Within r²SCAN, NbRuB (space group Pmma, #51) is found to have a share of sunlight that a flat surface absorbs of 43 %, a transmittance of daylight through a film 10 nm thick of 13 %, a plasmonic quality −ε1/ε2 at 633 nm of 0.00, a reflectance at 633 nm of 58 %, a contrast of the reflectance between polarisations at 633 nm of 5 points and a mean ε2 of the transitions between bands from 800 to 2500 nm of 27.6.

Y6In2O (space group Fm-3m) was studied in r2SCAN+rVV10, where its share of sunlight that a flat surface absorbs equals 46 %, its transmittance of daylight through a film 200 nm thick equals 0.00 %, its plasmonic quality −ε1/ε2 at 555 nm equals 0.29 and its reflectance at 555 nm equals 53 %.

Within r²SCAN, Ta8B11 (space group Imm2, #44) is found to have a share of sunlight that a flat surface absorbs of 43 %, a transmittance of daylight through a film 10 nm thick of 21.4 %, a plasmonic quality −ε1/ε2 at 555 nm of 0.00, a reflectance at 555 nm of 52 % and a contrast of the reflectance between polarisations at 555 nm of 4 points.

Mg2CoZn3 (space group R-3m, #166) was studied in r²SCAN, where its share of sunlight that a flat surface absorbs equals 35 %, its transmittance of daylight through a film 200 nm thick equals 0.00 %, its plasmonic quality −ε1/ε2 at 555 nm equals 0.41 and its reflectance at 555 nm equals 64 %.

Within r2SCAN+rVV10, Bi3Cu2Sb3O14 (space group R-3m, #166) is found to have a share of sunlight that a flat surface absorbs of 83 %, a transmittance of daylight through a film 10 nm thick of 89 %, a plasmonic quality −ε1/ε2 at 633 nm of 0.00, a reflectance at 633 nm of 17 %, a mean ε2 of the transitions between bands from 800 to 2500 nm of 0.5 and a mean absorption of a small sphere in water from 700 to 1350 nm of 0.77 μm² per μm³.

delta-tantalum mononitride was studied in r²SCAN, where its share of sunlight that a flat surface absorbs equals 7 %, its transmittance of daylight through a film 10 nm thick equals 27 %, its plasmonic quality −ε1/ε2 at 633 nm equals 4.88, its reflectance at 633 nm equals 93 %, its contrast of the reflectance between polarisations at 633 nm equals 0 points and its mean ε2 of the transitions between bands from 800 to 2500 nm equals 14.9.

Within r²SCAN, chromium aluminum carbide MAX phase is found to have a share of sunlight that a flat surface absorbs of 50 %, a transmittance of daylight through a film 10 nm thick of 26 %, a plasmonic quality −ε1/ε2 at 633 nm of 0.00, a reflectance at 633 nm of 48 %, a mean ε2 of the transitions between bands from 800 to 2500 nm of 23.8 and a mean absorption of a small sphere in water from 700 to 1350 nm of 4.86 μm² per μm³.

Within r²SCAN, CaAuP (space group P63/mmc) (wavelength: 827, thickness: 10) is found to have a share of sunlight that a flat surface absorbs of 59 %, a transmittance of daylight through a film 10 nm thick of 24 %, a width of the hyperbolic range of photon energy of 0.00 eV and a contrast of the reflectance between polarisations at 827 nm of 1 points.

Within r2SCAN+rVV10, Sb3Te2 (space group P-3m1, #164) (wavelength: 633, thickness: 10) is found to have a share of sunlight that a flat surface absorbs of 31 %, a transmittance of daylight through a film 10 nm thick of 9 %, a width of the hyperbolic range of photon energy of 0.00 eV, a contrast of the reflectance between polarisations at 633 nm of 1 points and a redness a* less yellowness b* of 3.8.

Within r²SCAN, MgRh6P4 (space group P-6m2, #187) is found to have a share of sunlight that a flat surface absorbs of 49 %, a transmittance of daylight through a film 10 nm thick of 26 %, a plasmonic quality −ε1/ε2 at 633 nm of 0.00, a reflectance at 633 nm of 49 %, a contrast of the reflectance between polarisations at 633 nm of 3 points and a mean ε2 of the transitions between bands from 800 to 2500 nm of 28.3.

A15 trichromium silicide was studied in r²SCAN, where its share of sunlight that a flat surface absorbs equals 38 %, its transmittance of daylight through a film 10 nm thick equals 12 %, its plasmonic quality −ε1/ε2 at 633 nm equals 0.00 and its reflectance at 633 nm equals 62 %.

Within r²SCAN, μ-W6Fe7 is found to have a share of sunlight that a flat surface absorbs of 36 %, a transmittance of daylight through a film 10 nm thick of 14.8 %, a plasmonic quality −ε1/ε2 at 555 nm of 0.07, a reflectance at 555 nm of 60 % and a contrast of the reflectance between polarisations at 555 nm of 1 points.

Within GGA-PBEsol, In4Bi3As (space group P-43m, #215) (wavelength: 532, thickness: 10) is found to have a share of sunlight that a flat surface absorbs of 55 %, a transmittance of daylight through a film 10 nm thick of 33 %, a width of the hyperbolic range of photon energy of 0.00 eV and a contrast of the reflectance between polarisations at 532 nm of 0 points.

Within r²SCAN, Mn3B (space group Cmcm) is found to have a share of sunlight that a flat surface absorbs of 42 %, a transmittance of daylight through a film 10 nm thick of 17 %, a plasmonic quality −ε1/ε2 at 300 nm of 0.163 and a reflectance at 300 nm of 48 %.

stannite Cu2ZnGeTe4 (wavelength: 250, thickness: 10) was studied in GGA-PBEsol, where its share of sunlight that a flat surface absorbs equals 64 %, its transmittance of daylight through a film 10 nm thick equals 39 %, its width of the hyperbolic range of photon energy equals 0.00 eV and its contrast of the reflectance between polarisations at 250 nm equals 7 points.

Within r²SCAN, A15 Ti3Hg (space group Pm-3n, #223) is found to have a share of sunlight that a flat surface absorbs of 37 %, a transmittance of daylight through a film 10 nm thick of 25 %, a plasmonic quality −ε1/ε2 at 633 nm of 0.41, a reflectance at 633 nm of 64 %, a mean ε2 of the transitions between bands from 800 to 2500 nm of 57.6 and a mean absorption of a small sphere in water from 700 to 1350 nm of 3.4 μm² per μm³.